compound & space group & theory & DOS near E_F (about ±0.2 eV) [states/eV per atom] \\
\hline
Ag₂Cl₃ & #167 & GGA-PBEsol & 1.027 \\